First-principles data

[ωB97M-V/SMD//B3LYP-D4] the aqueous cleavage of the In-O bond of In(OH)2(H2O)-OIn(OH)2(H2O) (a cluster model of In2O3) by H2PO4⁻, 3 further explicit waters, etchant at 1 mol/L, a path on which the metal first binds the new group (remark: this method missed its lab check; includes the metal's uptake of water; the metal may hold too few waters; forms with a further bridge, which can be much lower, were left out): Gibbs energy ΔG of the post-reactive complex relative to the reactants at infinite separation (25 °C) = -50.2 kJ mol⁻¹
[LAK ΔSCF on r2SCAN geometries] amorphous ZrO2 between TiN(001) electrodes with 5.2 more O per nm², O atom (bonded to 2 Ti at 1.92 to 2.09 Å and 1 Zr at 2.03 Å; 2.5 Å from the defect's centre; 1.8 Å into the amorphous ZrO2 from the electrode's outer plane) at interstitial O (1.7 Å into the amorphous ZrO2 from the electrode's outer plane) in a stack (remark: atoms' shifts narrowly missed their lab check; one small model of the interface; includes a wider rearrangement of the stack; atoms move off their sites; the oxide's binding energies are probably too high): O 1s XPS peak position in binding energy (EF = 0, calibrated to one measured peak) = 529.54 eV
[r2SCAN+rVV10] bare tetragonal SrTiO3(001), TiO2-ended, surface Sr atom (bonded to 12 O; 1.8 Å below the surface's top heavy atom; one of 8 alike) (remark: the real surface's full reconstruction is left out): distance from Sr to its nearest bonded O neighbour = 2.63 angstrom, maximum Sr–O bond length = 2.96 angstrom
[ωB97M-V/C-PCM//B3LYP-D4] H2PO4⁻-assisted hydrolysis of the Si–O bond in Si(OSiH3)2(OH)-OSiH3 (SiO2 cluster model) in aqueous solution, associative attack at 1 molar etchant, with 3 more water molecules included explicitly (remark: this method missed its lab check; the change with temperature is unreliable): log10 of the Eyring rate constant per bond (s⁻¹) at 80 °C and 1 M etchant = 3.0, log10 of the Eyring rate constant per bond (s⁻¹) at 160 °C and 1 M etchant = 2.8
[optB88-vdW on rev-vdW-DF2 geometries] bare Cu(100), ordered monolayer of the thiol C11H24OS (R-SH → RS* + ½ H2, R = 11-hydroxyundecyl), 5.26 molecules per nm², 2 per cell (remark: not checked against measurements; noisy by about 0.05 eV): work function of the surface without the monolayer = 4.85 eV
[r2SCAN+rVV10] slab model of the tetragonal ZrO2 (101) surface (P42/nmc, free-standing, 5 cation layers), indexing cell: 3.6 × 3.6 × 5.2 Å, surface substitution: 3 O by 2 N, substitutions per face: 1 per 45 Å² cell (remark: not checked against measurements; it may have no barrier to the lower form; only metastable): mean metal–ligand bond distance ⟨d⟩ in metal layer 1 numbered from the termination with the higher vacuum level = 2.128 angstrom, mean metal–ligand bond distance ⟨d⟩ in metal layer 2 numbered from the termination with the higher vacuum level = 2.164 angstrom, mean metal–ligand bond distance ⟨d⟩ in metal layer 3 numbered from the termination with the higher vacuum level = 2.145 angstrom, mean metal–ligand bond distance ⟨d⟩ in metal layer 4 numbered from the termination with the higher vacuum level = 2.160 angstrom, mean metal–ligand bond distance ⟨d⟩ in metal layer 5 numbered from the termination with the higher vacuum level = 2.120 angstrom
[ωB97M-V//PBE0-D3(BJ)] gas-phase reaction AlMeCl2 → AlMeCl + Cl (remark: not checked against measurements): bond dissociation enthalpy (BDE) at 298 K = 503.8 kJ mol⁻¹, reaction free energy at 298 K and 1 bar = 463 kJ mol⁻¹, reaction free energy at 500 K and 1 bar = 435 kJ mol⁻¹, reaction free energy at 700 K and 1 bar = 406 kJ mol⁻¹
[optB88-vdW//rev-vdW-DF2] the reaction CHNH2* → CHNH* + H* on Ru/Si-terminated CsCl-type RuSi(110) (remark: the same calculation in rev-vdW-DF2 missed its lab check): ETS − EIS, with the adsorbed reactant as initial state = 1.18 eV
[DFT-r2SCAN] Σ41 (443)[1-10] symmetric tilt grain boundary in fcc Ir (remark: not checked against measurements; a lower structure may exist; the cut leaves faces that lie above the crystal's plain ones): work of separation into two free surfaces = 4.82 J/m2
[rev-vdW-DF2] surface reaction TaF(ads) → Ta(ads) + F(ads) on Al-terminated Al3Ta(110) (remark: this method missed its lab check): ETS − EIS, with the adsorbed reactant as initial state = 0.94 eV
[PBE0-D3(BJ)//ωB97X-D3(BJ)] electron-induced dipolar dissociation of gaseous OsO3F2 into O⁻ and OsO2F2⁺ (remark: not checked against measurements): 0 K thermochemical threshold energy = 12.43 eV
[scalar-relativistic PBE0] isolated neutral P–Se atom pair, lowest state found, head-on (180° c.m. scattering), c.m. energies (remark: not checked against measurements): apsis of the collision at 1000 eV = 0.505 angstrom, apsis of the collision at 3000 eV = 0.332 angstrom
[transition-state theory on HSE06-D3(BJ)//r2SCAN+rVV10] amorphous Si2N2O (1.7 NH2/nm², 3.4 OH/nm², 3.4 NH/nm²), PCl3 adsorbed, surface cell area 1.18 nm², p = 10 Pa (remark: not checked against measurements; one patch of a glass that a learned potential made; the slab has a lower form): log10 of the equilibrium fractional coverage by the intact molecule at 250 °C, ignoring reactions = -6.7
[HSE06 ΔSCF on r2SCAN+rVV10 geometries] gaseous silanol (SiH3(OH)), O atom (bonded to H and Si), free molecule: vacuum-referenced O 1s core-level binding energy calibrated against one experimental peak = 538.95 eV, ΔBE(O 1s) vs. gas-phase H2O (reference O bonded to 2 H) = -0.95 eV
[a collision-limit estimate on r2SCAN-D4//PBE0-D3(BJ)] the gas-phase reaction IrCp(C4H6) → IrCp + butadiene, C4H6: butadiene (remark: not checked against measurements): upper-bound log10 k(p→∞) at 200 °C, with k in s⁻¹ = -28.9, upper-bound log10 k(p→∞) at 300 °C, with k in s⁻¹ = -20.2, upper-bound log10 k(p→∞) at 400 °C, with k in s⁻¹ = -14.1
[DFT-r2SCAN] amorphous In-Ga-Zn oxide (In:Ga:Zn = 5:1:3), O atom (neighbours Zn at 1.89 Å (which has 3 O), In at 2.18 Å (5 O), In at 2.27 Å (5 O), In at 2.27 Å (5 O); 2.61 Å from the defect) at an O vacancy (charge +2; the missing O was bonded to 2 In and 2 Zn; nearest metals Zn at 2.3 Å, In at 2.6 Å, Zn at 2.8 Å, In at 2.8 Å and Ga at 3.1 Å) (remark: not checked against measurements; a learned potential made the glass; includes a lasting rearrangement of the glass; without the cell's charged background, about 0.2 eV higher per unit of positive charge; with the core hole its sign may differ): initial-state O 1s core-level shift (CLS) from the mean O binding energy in the defect-free film = 1.19 eV, O 1s binding energy shift in the initial-state approximation, relative to the same atom without the defect = 0.71 eV
[PBEsol (partly with r2SCAN force constants) + T-matrix and Boltzmann transport] zinc blende boron monophosphide, tungsten dopant on a boron site, 1×10²⁰ cm⁻³ of defects in the -1 charge state, neglecting phonon-carrier scattering (remark: the same calculation in r2SCAN missed its lab check on dopants that give free carriers; from a small supercell, whose images affect the defect strongly): lattice thermal conductivity κL at 200 K = 148 W m⁻¹ K⁻¹, lattice thermal conductivity κL at 400 K = 91.4 W m⁻¹ K⁻¹, lattice thermal conductivity κL at 600 K = 70.8 W m⁻¹ K⁻¹
[ωB97M-V//ωB97X-D3(BJ)] gaseous InH(NEt2), name: (diethylamido)hydridoindium: proportion of In 5p character in the extra electron's orbital in the optimised anion structure = 44 %, proportion of In 5s character in the extra electron's orbital in the optimised anion structure = 31 %, proportion of H 1s character in the extra electron's orbital in the optimised anion structure = 17 %, RMS orbital radius of the additional electron in the relaxed negative ion = 2.1 angstrom
[r2SCAN+rVV10] Si(100)-(2×1):F with one F on each dimer atom, etch step (*Si)2(*SiF)Si• + SF6(g) → (*Si)2(*SiF)SiF + SF5(g) (the dangling bond taking F from SF6), 1.18 nm^2 surface supercell: Si-F separation at the saddle point (bond formed in the reaction) = 2.16 angstrom, interatomic F-S distance in the activated complex (bond cleaved by the reaction) = 1.79 angstrom, lower bound on the imaginary-mode wavenumber of the transition state = 518 cm-1
[DD-RSH-CAM] 1T-hafnium(IV) sulfide (P-3m1), sodium interstitial defect (remark: a lower state may be missing; this method missed its lab check): highest stable charge q = 1 e, lowest stable charge state = 0.00 e
[DD-r2SCAN] 3C-SiC (F-43m), B on C's site, in its lowest form at each charge (remark: not checked against measurements): (0/-) level relative to the valence band maximum = 0.84 eV, pressure coefficient of ε(0/-1) − EV = 3 meV/GPa, pressure coefficient of the (0/-1) transition level relative to the conduction band, as depth below the CBM = -5 meV/GPa; vs experiment: SiC (3C, F-43m): defect level above the valence band 0.3 eV (for B, acceptor, shallow boron level)
[DFT-PBEsol] (Mg, Ta) co-doped layered hexagonal AlN with 16.7% Mg and 8.33% Ta on the cation sites, layers held flat, pinned to the wurtzite polymorph's (0001) surface mesh, biaxial in-plane strain of +3%, cation disorder from a single Al36Mg8Ta4N48 SQS (remark: not checked against measurements): relative energy with respect to the wurtzite film = 94.9 meV per formula unit
[HSE06 on r2SCAN+rVV10 geometries] h-BN-like Al0.75Sc0.25N with 16.7% Y substitution on the cation sublattice, layers constrained to be planar, pinned to the wurtzite polymorph's (0001) surface mesh, biaxial in-plane strain of -3%, cation disorder from a single Al28Sc12Y8N48 SQS (remark: not checked against measurements): E_VBM − E_VBM(wurtzite film), aligned at the anions = 1.02 eV, conduction band minimum relative to that of the wurtzite film, aligned at the anions = -0.82 eV
[r2SCAN-D4/SMD//B3LYP-D4 with no outer waters] aqueous half-reaction [RuF3(OH)(H2O)2] + H⁺ + e⁻ ⇌ [RuF3(H2O)3] (remark: the same calculation in ωB97M-V/SMD missed its lab check; the method's mean absolute error on like measurements is 0.26 V): standard electrode potential vs SHE = 0.13 V